With RPBE, we obtain for an isolated Na adatom on Cu(100) (remark: the same calculation in r2SCAN+rVV10 missed its lab check on metal adatoms) an adsorption energy from the free atom (negative if bound) of -1.616 eV.
Calculations on a single Cu adatom on one layer of pseudomorphic Re on Ru(0001) with RPBE (remark: the same calculation in r2SCAN+rVV10 missed its lab check on metal adatoms; the added element's arrangement is assumed) yield an adsorption energy from the free atom (negative if bound) of -3.047 eV.
Calculations on an isolated Cu adatom on strained W(110) (in-plane εxx = εyy = −1.5%) with RPBE (remark: the same calculation in r2SCAN+rVV10 missed its lab check on metal adatoms) yield an adsorption energy from the free atom (negative if bound) of -3.060 eV.
Calculations on an isolated W adatom on Mo(110) whose top layer contains Ni at a fraction of 1/4 with RPBE (remark: the same calculation in r2SCAN+rVV10 missed its lab check on metal adatoms; the added element's arrangement is assumed) yield an adsorption energy from the free atom (negative if bound) of -6.211 eV.